{"formula": "CuGaTa4", "sg": "I422, no. 97", "case": "neutral Vac_Cu, 24-atom cell, from the pure elements", "xc": "HSE06", "remark": "doubtful: it includes the strain energy of another functional's geometry", "defect formation enthalpy ΔHf [eV]": 2.31}
{"formula": "Mg4Co", "sg": "C2/c", "case": "(001) surface, 11.7 Å film", "xc": "rMS-RPBEl", "remark": "doubtful: it includes the strain energy of another functional's geometry", "E_surf [J m⁻²]": 0.89}
{"formula": "Ge2Hf3Pd4Si2", "sg": "C2/m, no. 12", "xc": "HSE06", "D(E) averaged from about 0.4 eV below to about 0.4 eV above EF [states/eV per atom]": 0.228}
{"formula": "NaO5PTe", "sg": "P-1, no. 2", "case": "F_O (site 5 of 5), 1 in 20", "xc": "HSE06", "substitutional energy [eV]": 0.92}
{"formula": "GaPdRuZr", "sg": "I-4m2, no. 119", "case": "neutral Vac_Zr, 32-atom cell", "xc": "r²SCAN", "D(E) averaged from about 0.4 eV below to about 0.4 eV above EF [states/eV per atom]": 0.400}
{"formula": "Pd3S2Sn2", "sg": "I213, no. 199", "case": "Sb_Sn, 1 in 8", "xc": "HSE06", "D(E) averaged from about 0.4 eV below to about 0.4 eV above EF [states/eV per atom]": 0.273}
{"formula": "Y2Pt2In3", "sg": "C2/m", "case": "(001) surface, 13.6 Å film", "xc": "r²SCAN", "work function [eV]": 4.05}
{"formula": "C2Ni3Pd3", "sg": "C2, no. 5", "xc": "r²SCAN", "D(E) averaged from about 0.4 eV below to about 0.4 eV above EF [states/eV per atom]": 0.481, "Ni3C–Pd3C mixing energy (R-3c endmembers as reference) [meV atom⁻¹]": 48.27}
{"formula": "Hf4NiPd7Sn4", "sg": "P-43m", "xc": "HISS", "remark": "doubtful: the cell and its end members may not have kept one structure", "HfPd2Sn–HfNi2Sn mixing energy (Fm-3m endmembers as reference) [meV atom⁻¹]": 9.781}
{"formula": "Cd2HgO3", "sg": "Cc, no. 9", "xc": "r2SCAN+D3(BJ)", "HgO–CdO mixing energy (C2/c endmembers as reference) [meV atom⁻¹]": 28.97}
{"formula": "HfTa2NbC4", "sg": "Pmm2", "case": "neutral Nb vacancy, 32-atom cell, from the pure elements", "xc": "GGA-PBEsol", "remark": "doubtful", "defect formation enthalpy ΔHf [eV]": 5.24}
{"formula": "GeHfTi(001) slab", "sg": "I4/mmm, no. 139", "case": "22.1 Å film", "xc": "GGA-PBEsol", "work function [eV]": 3.41}
{"formula": "CaCo2P2(100) slab", "sg": "P4/nmm, no. 129", "case": "15.4 Å film", "xc": "HISS", "remark": "doubtful: it includes the strain energy of another functional's geometry", "E_surf [J m⁻²]": 1.17}
{"formula": "N6Nb3TiZr2", "sg": "P3m1, no. 156", "case": "neutral Vac_Zr (site 2 of 2), 48-atom cell, from the pure elements", "xc": "r2SCAN+rVV10", "defect formation enthalpy ΔHf [eV]": 3.19}
{"formula": "BaGa2In2", "sg": "I4/mmm, no. 139", "xc": "OFR2", "D(E) averaged from about 0.2 eV below to about 0.2 eV above EF [states/eV per atom]": 0.237}
{"formula": "AgInLaSr(110) slab", "sg": "F-43m, no. 216", "case": "8.2 Å film", "xc": "GGA-PBEsol", "remark": "doubtful", "D(E) averaged from about 0.2 eV below to about 0.2 eV above EF [states/eV per atom]": 0.842}